According to GFN1-xTB (tight binding), B1 InN has a longitudinal speed of sound in a polycrystal of 5.416 km/s, a transverse speed of sound in a polycrystal of 3.098 km/s and an elastic Debye temperature of 421.7 K. In experiments on InN (P63mc), the Debye temperature is 660 K (298 K).

At the GGA-PBEsol level, Al4PSb2As [Pm] shows a longitudinal speed of sound in a polycrystal of 5.414 km/s, a transverse speed of sound in a polycrystal of 3.029 km/s and an elastic Debye temperature of 342.4 K.

At the PET-MAD-S 1.6 (machine-learned potential) level, CsMgF<sub>3</sub> [Pm-3m, #221] shows a longitudinal speed of sound in a polycrystal of 5.204 km/s, a transverse speed of sound in a polycrystal of 2.977 km/s and an elastic Debye temperature of 401.7 K.

At the MACE-MPA-0 (machine-learned potential) level, Ni<sub>3</sub>Zn [Pm-3m, #221] shows a longitudinal speed of sound in a polycrystal of 5.365 km/s, a transverse speed of sound in a polycrystal of 2.778 km/s and an elastic Debye temperature of 410.6 K.

At the DFT-LDA level, open-framework Si (Si24) [Cmcm] shows a longitudinal speed of sound in a polycrystal of 8.235 km/s, a transverse speed of sound in a polycrystal of 4.730 km/s and an elastic Debye temperature of 566.5 K. In the lab, Si (Fd-3m) shows a longitudinal speed of sound of 9 km/s (anisotropic). In the lab, Si (diamond, Fd-3m) shows a transverse speed of sound of 5845 m/s, or 5.845 km/s (298 K) and a Debye temperature of 640 K (300 K).

At the GGA-PBE level, wurtzite SiGe [P63mc] shows a longitudinal speed of sound in a polycrystal of 6.255 km/s, a transverse speed of sound in a polycrystal of 3.813 km/s and an elastic Debye temperature of 447.0 K.

At the MACE-MPA-0 (machine-learned potential) level, NiLiF3 [Pm-3m] shows a longitudinal speed of sound in a polycrystal of 6.779 km/s, a transverse speed of sound in a polycrystal of 3.559 km/s and an elastic Debye temperature of 510.1 K.

At the MACE-MPA-0 (machine-learned potential) level, PtCoSi [F-43m] shows a longitudinal speed of sound in a polycrystal of 4.891 km/s, a transverse speed of sound in a polycrystal of 2.405 km/s and an elastic Debye temperature of 334.0 K.